First-principles data

Task: estimate the the study of adsorption in HSE06+D4 (starting from r²SCAN's structures) result for the ordered Sn₀.₂₅Ge₀.₇₅O₂ (011) surface [Immm, #71].
Answer: adsorption energy E_ads of H₂O calculated using HSE06 with the D4 dispersion correction -1.64 eV

Task: estimate the the study of adsorption in HSE06+D4 (starting from r²SCAN's structures) result for the (10-10) surface of 2H-BaNiO3 [P63/mmc].
Answer: adsorption energy E_ads of H₂O calculated using HSE06 with the D4 dispersion correction -0.98 eV, adsorption energy E_ads of NH₃ calculated using HSE06 with the D4 dispersion correction -0.68 eV and HSE06-D4 relative adsorption energy ΔΔE_ads(H₂O − NH₃) -0.30 eV

Task: estimate the the study of adsorption in HSE06+D4 (starting from r²SCAN's structures) result for a (010) slab of calcium pyroniobate (Ca₂Nb₂O₇) [P2₁/c, #14].
Answer: adsorption energy E_ads of H₂O calculated using HSE06 with the D4 dispersion correction -1.09 eV

Q: What does the study of adsorption in HSE06+D4 (starting from r²SCAN's structures) give for the murdochite-type Ni₆MnO₈ (100) surface [Fm-3m, #225]?
A: The adsorption energy E_ads of H₂O calculated using HSE06 with the D4 dispersion correction is -0.67 eV.

Q: What does the study of adsorption in HSE06+D4 (starting from r²SCAN's structures) give for the ordered Mg₀.₂₅Zn₀.₇₅O (010) surface [Cm, #8]?
A: The adsorption energy E_ads of H₂O calculated using HSE06 with the D4 dispersion correction is -1.58 eV.

Q: What does the study of adsorption in HSE06+D4 (starting from r²SCAN's structures) give for the α-magnesium pyrovanadate (010) surface?
A: The adsorption energy E_ads of H₂O calculated using HSE06 with the D4 dispersion correction is -1.00 eV, the adsorption energy E_ads of NH₃ calculated using HSE06 with the D4 dispersion correction is -1.11 eV and the HSE06-D4 relative adsorption energy ΔΔE_ads(H₂O − NH₃) is 0.11 eV.